When Sb on Si's site next to Te on Si's site in diamond cubic Si (Fd-3m) (net spin 0 μB at charge +1 and 1 μB at charge 0) is calculated with DD-r2SCAN (remark: it has rearranged away from the named sites; depends on the cell's size; such barriers missed their lab check, and real ones can be far lower), the non-radiative electron-capture barrier by Marcus theory, starting from charge state +1 is 0.09 eV.